First-principles data

compound & case & method & remark & root-mean-square width of the entire electron spin resonance spectrum arising from indium, gallium and hydrogen hyperfine interactions [mT] & standard deviation of the full EPR spectrum due to In, Ga and H hyperfine splittings excluding the largest-contributing nucleus [mT] & spin participation number divided by the number of atoms in the cell (N ≈ 170) \\
\hline
amorphous InGaZnO4 & O vacancy (charge +1; the missing O was bonded to 2 In, 1 Ga and 1 Zn; nearest metals Zn at 2.2 Å, In at 2.2 Å, In at 2.4 Å, Ga at 2.8 Å and Zn at 3.2 Å) & r2SCAN meta-GGA & not checked against measurements; a learned potential made the glass; it may ionize in a larger cell; this form is never the stable one in HSE06 & 334.8 & 44.5 & 0.058 \\